Task: estimate the r2SCAN+rVV10 result for MoSSe bilayer (SMoSe/SeMoS from the bottom) at the half-way registry between AbA BcB and AbA CaC (under a normal load of 8 GPa, stacking sequence read from the bottom, uppercase = anion) (remark: not checked against measurements).
Answer: energy (enthalpy) relative to AbA BcB stacking 56.45 meV per unit cell and interlayer spacing between the facing atomic planes 2.851 Å

Q: What does r2SCAN+rVV10 give for a bilayer of WSSe (S-W-Se from the bottom) on WSSe (Se-W-S from the bottom) with its upper layer shifted 5/12 of the cell's long diagonal from AbA AbA stacking (under a vertical pressure of 4 GPa, sites lettered from the bottom, anions in capitals, AbA BcB is at 1/3) (remark: not checked against measurements)?
A: The energy (enthalpy) relative to AbA BcB stacking is 20.76 meV per unit cell, the interlayer spacing between the facing atomic planes is 2.814 Å and the electrostatic potential step (vacuum above minus below) is -79.2 mV.